Calculated properties

| Formula | Space group | System | Theory | Remark | Electron affinity [eV] |
|---|---|---|---|---|---|
| (100) orthorhombic PrGaO3 surface | Pnma | outermost layer 2 O, subsurface Pr, from the bulk band edges | DFT (r2SCAN) | 4f levels left out | 2.4 |